{"compound": "reaction Rh(acac)(CO)2* + H* → Rh(CO)2* + Hacac* on Rh(211) precovered with 11.2 H per nm²", "system": "1.78 nm² cell, Hacac: acetylacetone (enol), acac: acetylacetonate", "method": "rev-vdW-DF2", "remark": "this method missed its lab check on clean surfaces' barriers; the barrier may be too low, as DFT didn't follow the whole path; DFT didn't follow the whole path", "activation barrier from the separately adsorbed reactants [eV]": 0.43}